Crystal & Space group & Theory & Result & lab value \\
\hline
tetragonal As4 Cd1 Ga2 Sn1(102) surface & I-42m & r2SCAN+rVV10 & surface formation energy 0.7 J m-2 & - \\
rhombohedral Al6 Fe3 Mo1 Si2 & R-3m & DFT-r2SCAN & E_form -0.2 eV/atom & - \\
NiFe2TaO6 & P1 & r2SCAN+U & shear modulus 70 GPa; elastic modulus (E) 187 GPa & - \\
monoclinic Co1 Te5 Zn3 & P21 & r2SCAN+rVV10 & density 6.20 g/cc; energy relative to the most stable decomposition products 57 meV per atom; cohesive energy 2.87 eV/atom; electronic density of states at the Fermi level N(EF) 0.05 per eV per atom & - \\
monoclinic ordered In0.25Al0.75N(11-1) surface & Cm & DFT-r2SCAN & surface formation energy 1.9 J m-2 & - \\
trigonal C1 Sb3 & P-3m1 & r2SCAN+rVV10 & volume per atom 26 Å^3/atom & - \\
cubic Gd1 Ni2 O4(331) surface & Fd-3m & DFT-r2SCAN & surface formation energy 1.1 J m-2 & - \\
trigonal Hf1 Ni2 S6 Zr1 & P3m1 & r2SCAN+rVV10 & density 5.16 g/cc; energy relative to the most stable decomposition products 76 meV per atom; cohesive energy 5.30 eV/atom; electronic density of states at the Fermi level N(EF) 0.26 per eV per atom & - \\
monoclinic Co1 O1 & C2/m & r2SCAN linear response, Monte Carlo & linear-response Néel temperature TN 395 K & Co1 O1 (rock-salt, Fm-3m): Néel temperature 293 K \\
triclinic Cu1 F12 Nb2 & P-1 & r2SCAN+U & E_form -3.1 eV/atom & - \\
ZnTe & F-43m & r2SCAN+rVV10 & total magnetic moment per atom 0.0 μB per atom & - \\
monoclinic Ga1 In1 Ni2 O5 & P21/c & r2SCAN+U & volume per atom 10 Å^3/atom & - \\
monoclinic Ba4 Gd3 O15 Y5 & Pm & DFT-r2SCAN & volume per atom 16 Å^3/atom & - \\
hexagonal Co3 Ni1(10-10) surface & P63/mmc & DFT-r2SCAN & surface formation energy 2.4 J m-2 & - \\
monoclinic Al1 N5 Sr3 W1 & C2/m & DFT-r2SCAN & total magnetic moment per atom 0.0 μB per atom & - \\
orthorhombic Al2 Bi1 O5 & Pmc21 & r2SCAN+rVV10 & E_form -2.5 eV/atom & - \\